Within DFT-HSE06, the cesium tantalum oxide CsTaO3 [#148] is found to have an atomic volume of 18.9 Å³ per atom.

Within HISS, the francium lutetium telluride FrLuTe2 [#194] is found to have an atomic volume of 39.0 Å³ per atom.

ScAgCuSn [F-43m] was studied in DFT-HSE06 (remark: without LO-TO splitting), where its highest phonon wavenumber at q = 0 (without LO–TO splitting) equals 205 1/cm.

SrB2PtO6 [#148] ((11-20) biaxial strain, ε = +1%) was studied in DFT-HSE06, where its calculated lowest direct bandgap equals 4.173 eV.

RhNi2Mg3 intermetallic [#123] was studied in MACE-MPA-0 (machine-learned potential), where its bulk modulus B_0 equals 91 GPa.

MgTiCu2 intermetallic [#123] was studied in SCAN, where its DOS near E_F (about ±0.2 eV) equals 0.534 states/eV per atom, its mean Fermi speed equals 4.411 10⁵ m/s, its spin polarization near E_F equals 21.34 % and its largest atomic spin magnetic moment equals 0.309 Bohr magnetons.

HfTiMn4 intermetallic [#216] was studied in DFT-PBEsol, where its lattice parameter a equals 6.770 Å, its volumetric mass density equals 9.549 g/cm³ and its average distance from each atom to its closest neighbor equals 2.527 Å.

Within r2SCAN+rVV10, the barium lead oxide Ba2PbO4 [#55] is found to have a calculated lowest direct bandgap of 2.072 eV.